Simulation summary

| compound | symmetry | case | method | remark | quadrupole coupling eQVzz/h of ²⁷Al [MHz] | field-gradient asymmetry η | net spin on the atom (in its Voronoi cell) [electrons] | net s spin on the atom (in its PAW sphere) [electrons] | net p spin on the atom (in its PAW sphere) [electrons] | net d spin on the atom (in its PAW sphere) [electrons] |
|---|---|---|---|---|---|---|---|---|---|---|
| wurtzite AlN | P6_3mc, #186 | Hf_Al, charge -1, spin 1, about Cs symmetry, nucleus: Al with 4 N at 1.90 to 1.94 Å, 2.9 Å from the atom with the most spin, mean of 2 alike | HSE06 | the ground state is unsure | -3.66 | 0.57 | 0.159 | 0.002 | 0.017 | 0.017 |